1. NbPdSi (space group Pnma), (0 1 0) surface plane, 9.4 Å slab: rMS-RPBEl (remark: doubtful: it includes the strain energy of another functional's geometry) surface energy 2.41 J m-2